Simulation summary

tetragonal BeMgSe2 (I-42d)
functional: BEEF-vdW
formation energy per atom: -1.0 eV per atom